DFT results

According to r²SCAN on r²SCAN+rVV10 geometries, a Si atom (bonded to H, and to O and 2 Ru of the surface) of intact adsorbed SiH2 on Ru(0001) with a quarter monolayer of atomic oxygen adsorbed at hcp hollows in a (2×2) arrangement (surface coverage 0.99 nm⁻²) (remark: a bond of the surface opens) has a Q_Bader of Si (ground state) of 2.14 e, a Bader charge on Si in the core-hole state, including the charge of the hole of 1.33 e and an adsorbate Bader electron gain in the core-hole state (overstates charge transfer) of 1.48.
At the r²SCAN on r²SCAN+rVV10 geometries level, a Si atom (in C6H18BiClSbSi2; bonded to 3 C and Sb; one of 2 alike) of the adsorbed product of the step O-BiCl2* + Sb(SiMe3)3 → O-BiCl(Sb(SiMe3)2)* + SiMe3Cl (earlier: BiCl3 binds at O-H and loses Cl as HCl) on α-cristobalite SiO2(101) with 4.9 single silanols per nm² (coverage 0.61 per nm²) (remark: the product may have lower forms) shows a Q_Bader of Si (ground state) of 2.33 e and a difference between the highest and lowest initial-state Si 2p3/2 shifts of like atoms of 0.24 eV.
At the r²SCAN on r²SCAN+rVV10 geometries level, a surface Si atom (bonded to 3 N, and to Xe of the adsorbate; 0.4 Å below the adsorbate-free surface's top heavy atom) beside reacted XeF2 (split into Xe (on Si) and 2 × F (on Si)) on adsorbate-free β-Si3N4(0001) (surface coverage 0.67 nm⁻²) (remark: the surface is metastable, as it has a lower form; other products may be lower) shows a Q_Bader of Si (ground state) of 2.89 e.
At the DFT-r2SCAN level, a complex of Si incorporated on the Ge sublattice and Si incorporated on the Ge sublattice (Si_Ge–Si_Ge) in tetragonal germania (charge 0, atom: Si with 6 O at 1.79 to 1.88 Å, part of the defect) shows a QTAIM atomic charge of Si in the ground state of 3.25 e.
According to DFT-r2SCAN, Ga on Si's site next to vanadium (V, which isn't a vacancy) on Si's site in 4H-SiC [P63mc] (4H polytype, charge 0, on the Si site with 4 C at 1.89 to 1.90 Å and the Si site with 4 C at 1.88 to 1.89 Å) has an avg. Bader charge (4 Si sites, 4.1 Å from defect center) of 2.76 e, a Bader partial charge q on one carbon atom lying 4.5 Å from the defect center of -2.77 e and a Bader partial charge q on one silicon atom lying 4.6 Å from the defect center of 2.77 e.
According to r²SCAN on r²SCAN+rVV10 geometries, a surface Si atom (bonded to 3 Si, and to Mo of the adsorbate; 0.2 Å below the adsorbate-free surface's top heavy atom; one of 2 alike) beside reacted MoCl5 (split into Cl3Mo (on Si) and 2 × Cl (on Si)) on clean Si(100)-p(2×2) surface with asymmetric dimers (surface coverage 0.85 nm⁻²) (remark: other products may be lower) has a Q_Bader of Si (ground state) of 0.02 e and a Bader charge on Si in the core-hole state, including the charge of the hole of -1.24 e.
At the DFT-r2SCAN level, interstitial Si (Si_i) in molybdenum monocarbide (MoC) [P-6m2] shows a Bader charge on Si of 1.85 e, a magnetic moment on the Si atom of 0 Bohr magnetons, a relaxation volume of 13.5 Å^3, a closest Si-C contact of 1.81 angstrom and a closest Si-Mo contact of 2.32 angstrom.
According to r²SCAN on r²SCAN+rVV10 geometries, a Si atom (in C4H13N2Si; bonded to H and 2 N, and to O of the surface) of the adsorbed product of the step O-H* + SiH(NMe2)3 → O-SiH(NMe2)2* + HNMe2 on Ge(100)-(2×1) with one OH and one H coadsorbed on each dimer in a non-alternating arrangement along the row (surface coverage 0.78 nm⁻²) (remark: the product may have lower forms) has a Q_Bader of Si (ground state) of 3.01 e, a Bader charge on Si in the core-hole state, including the charge of the hole of 2.86 e and an adsorbate Bader electron gain in the core-hole state (overstates charge transfer) of 0.27.
At the DFT-r2SCAN level, a complex of F incorporated on the O sublattice and a Si-on-Hf antisite (F_O–Si_Hf) in hafnium silicate (HfSiO4) [I41/amd] (q = +1) shows a Bader partial charge q on one silicon atom lying 1.4 Å from the defect center of 3.20 e, a Bader partial charge q on one oxygen atom lying 1.8 Å from the defect center of -1.55 e, an avg. Bader charge (2 O sites, 2.0 Å from defect center) of -1.59 e, a Bader partial charge q on one oxygen atom lying 2.6 Å from the defect center of -1.47 e, a Bader partial charge q on one oxygen atom lying 2.8 Å from the defect center of -1.58 e and a Bader partial charge q on one oxygen atom lying 2.9 Å from the defect center of -1.59 e.
At the r²SCAN on r²SCAN+rVV10 geometries level, a Si atom (in C8H21N2Si; bonded to H and 2 N, and to 4 Mo of the surface) of reacted SiH2(NHtBu)2 (split into C8H21N2Si (on Mo) and H (on Mo)) on clean Mo(110) surface (surface coverage 0.65 nm⁻²) (remark: other products may be lower) shows a Q_Bader of Si (ground state) of 1.67 e, a Bader charge on Si in the core-hole state, including the charge of the hole of 0.97 e and an adsorbate Bader electron gain in the core-hole state (overstates charge transfer) of 1.10.
At the r²SCAN on r²SCAN+rVV10 geometries level, a surface Si atom (bonded to 2 Si and Ge, and to F of the adsorbate; 0.4 Å below the adsorbate-free surface's top heavy atom) beside reacted ClF3 (split into Cl (on Ge) and 3 × F (on Si)) on bare Si0.5Ge0.5(100), with buckled dimers (p(2×2)) (coverage 0.82 per nm²) (remark: one random arrangement of the alloy; other products may be lower) shows a Q_Bader of Si (ground state) of 0.87 e and a Bader charge on Si in the core-hole state, including the charge of the hole of -0.04 e.
According to r²SCAN on r²SCAN+rVV10 geometries, a Si atom (in C2H6ClSi; bonded to 2 C and Cl, and to C of the surface) of reacted SiMe3Cl (split into C2H6ClSi (on C) and CH3 (on C)) on clean diamond C(100)(2×1), symmetric-dimer reconstruction (surface coverage 0.99 nm⁻²) (remark: other products may be lower) has a Q_Bader of Si (ground state) of 2.74 e, a Bader charge on Si in the core-hole state, including the charge of the hole of 1.67 e and an adsorbate Bader electron gain in the core-hole state (overstates charge transfer) of 0.71.